DFT results

At the RPBE//r2SCAN+rVV10 level, the etch step Cl2(g) → Cl (on a further Si) + Cl (on a further Si), with the surface's Si-Si and Si-Si and Si-H parted (the first reaction of Cl2 near the Si-Si back bond of (*Si)2SiCl2; once the site has reacted with 1 HCl) on Si(111) with one H bonded to every outermost Si atom (1.15 nm² cell) (remark: not checked against measurements) shows an E_ads of the reactant prior to reaction (more negative = stronger binding) of 0.21 eV and a ΔE_rxn (separated reactants → product) of -0.25 eV.